Simulation summary

| compound | space group | theory | remark | energy of mixing ΔE_mix (reference states: Sr₂AlTaO₆ and Ca₂AlTaO₆, both in space group Fm3̄m) [meV/atom] |
|---|---|---|---|---|
| SrCaAlTaO₆ | F4̄3m | HSE06 hybrid DFT | doubtful: it includes the strain energy of another functional's geometry | 3.039 |